We ran r²SCAN+D3(BJ) on the α-UO3(10-10) surface (space group P-3m1, #164) (16.3 Å slab) and found that its IP is 7.6 eV.

We ran PBEsol on the La4RuAu(001) surface (space group C2/c, #15) (12.2 Å slab) and found that its electronic DOS in a window of about ±0.2 eV centered on the Fermi energy is 1.135 states/eV per atom.